DFT results

crystal  space group  method  remark  energy of mixing from CdTe and HgTe in the P42/mnm structure [meV/atom]
ordered Cd0.25Hg0.75Te  Amm2  r²SCANh  -  2.306
CdHgTe2  Pmn21  LDA (VWN)  doubtful: it includes the strain energy of another functional's geometry  3.946